DFT results

At the r2SCAN level, a Ga atom (bonded to 5 O; 3.40 Å from the defect) at an O vacancy (charge +2; the missing O was bonded to 2 In and 2 Zn; nearest metals In at 2.4 Å, Zn at 2.4 Å, Zn at 2.5 Å, In at 2.7 Å and Ga at 3.4 Å) in amorphous InGaZnO4 of low density (5.24 g/cm³) (remark: not checked against measurements; a learned potential made the glass; without the cell's charged background, about 0.2 eV higher per unit of positive charge; with the core hole its sign may differ) shows a Ga 1s XPS binding energy shift (initial-state approximation) referenced to the mean of all Ga sites in the defect-free film of 0.59 eV and an initial-state Ga 1s core-level binding energy shift relative to the same atom in the defect-free structure of 0.01 eV.